DFT results

Compound & System & Theory & Remark & Result \\
\hline
transition state for the gas-phase silylation reaction AlH(CH3)2 + Si2H6 → Al(SiH3)(CH3)2 + SiH4 & singlet path & ωB97X-D3(BJ) & - & magnitude of ν_imag 282 cm⁻¹; internuclear distance R(Al–Si) of the additional bond between the two reactant fragments 2.62 angstrom; Mayer bond order of the additional Al–Si bond between the two reactants 0.36; Hirshfeld charge of the first reactant fragment -0.01 e \\
gas-phase transition structure for abstraction by H from WF5, forming WF4 and HF & singlet path & ωB97X-D3(BJ) & spin-contaminated & magnitude of ν_imag 1797 cm⁻¹; internuclear distance R(W–H) of the additional bond between the two reactant fragments 2.81 angstrom; Mayer bond order of the additional W–H bond between the two reactants 0.28; Hirshfeld charge of the first reactant fragment -0.05 e; magnitude of the net spin population on the first reactant's atoms 0.55 \\
activated complex through which MoO2Br2 and BCl3 exchange ligands in the gas phase to form MoO2BrCl and BBrCl2 & singlet path, step 1 of 2 & ωB97X-D3(BJ) & - & magnitude of ν_imag 92 cm⁻¹; Hirshfeld charge of the first reactant fragment 0.12 e \\
the transition state of the gas-phase protolysis Ir(acac)(CO)2 + HN(CH3)2 → Ir(N(CH3)2)(CO)2 + Hacac & singlet path; Hacac: acetylacetone (enol), acac: acetylacetonate & ωB97X-D3(BJ) & - & magnitude of ν_imag 97 cm⁻¹; internuclear distance R(Ir–H) of the additional bond between the two reactant fragments 2.18 angstrom; Mayer bond order of the additional Ir–H bond between the two reactants 0.20; Hirshfeld charge of the first reactant fragment 0.11 e \\
gas-phase transition state leading from CH3CH2SH + SiH(NH2)3 to H2 + Si(NH2)3(SCH2CH3) & singlet path; second reactant: a molecular model of a hydride on nitride; surface modeled: silicon nitride & ωB97X-D3(BJ) & - & magnitude of ν_imag 976 cm⁻¹; internuclear distance R(H–Si) of the additional bond between the two reactant fragments 1.82 angstrom; Mayer bond order of the additional H–Si bond between the two reactants 0.19; Hirshfeld charge of the first reactant fragment -0.11 e \\
abstraction TS for Al(C2H5)3(g) + OH(g) → Al(C2H4)(C2H5)2(g) + H2O(g) & doublet path & ωB97X-D3(BJ) & - & magnitude of ν_imag 1232 cm⁻¹; internuclear distance R(Al–O) of the additional bond between the two reactant fragments 1.87 angstrom; Mayer bond order of the additional Al–O bond between the two reactants 0.72; Hirshfeld charge of the first reactant fragment 0.09 e; total spin population on the atoms of the first reactant 0.90 \\
the transition state of the gas-phase reaction RuO4 + Si(NH2)(OSiH3)3 → RuO3(OSi(OSiH3)3)(NH2) & singlet path, step 2 of 2; second reactant: a molecular model of an amino group on oxide; surface modeled: silicon oxynitride & ωB97X-V & - & magnitude of ν_imag 149 cm⁻¹; Hirshfeld charge of the first reactant fragment -0.03 e \\
transition state of the gas-phase abstraction Ir(MeCp)(chd) + NH2 → Ir(cyclo[C(CH2)CHCHCHCH])(chd) + NH3 & doublet path; chd: 1,3-cyclohexadiene & ωB97X-D3(BJ) & - & magnitude of ν_imag 1811 cm⁻¹; Hirshfeld charge of the first reactant fragment 0.07 e; total spin population on the atoms of the first reactant 0.45 \\
the transition state of the gas-phase protolysis Ga(CH3)3 + HCl → Ga(CH3)2Cl + CH4 & singlet path & ωB97X-D3(BJ) & - & magnitude of ν_imag 851 cm⁻¹; Hirshfeld charge of the first reactant fragment 0.06 e \\
transition state of the gas-phase silylation Ru(CH3)Cp(CO)2 + SiH4 → Ru(SiH3)(CH3)(CO)2 + CpH & singlet path & ωB97X-D3(BJ) & - & magnitude of ν_imag 736 cm⁻¹; internuclear distance R(Ru–H) of the additional bond between the two reactant fragments 1.60 angstrom; Mayer bond order of the additional Ru–H bond between the two reactants 0.60; Hirshfeld charge of the first reactant fragment 0.11 e \\
the transition state of the gas-phase ligand exchange Rh(CH2CHCH2)(CO)2 + SiH3N(CH3)2 → Rh(N(CH3)2)(CO)2 + SiH3CH2CHCH2 & singlet path & ωB97X-D3(BJ) & - & magnitude of ν_imag 316 cm⁻¹; Hirshfeld charge of the first reactant fragment 0.15 e \\
transition state for conversion of SiHCl3 and HCl into SiCl4 and H2 by homogeneous vapor-phase protonolysis & singlet path & ωB97X-D3(BJ) & - & magnitude of ν_imag 980 cm⁻¹; internuclear distance R(Si–H) of the additional bond between the two reactant fragments 1.80 angstrom; Mayer bond order of the additional Si–H bond between the two reactants 0.21; Hirshfeld charge of the first reactant fragment 0.09 e \\
activated complex through which ReF6 and Al(CH3)3 exchange ligands in the gas phase to form Re(CH3)F5 and Al(CH3)2F & doublet path & ωB97X-D3(BJ) & - & magnitude of ν_imag 110 cm⁻¹; Hirshfeld charge of the first reactant fragment 0.19 e; total spin population on the atoms of the first reactant 0.99 \\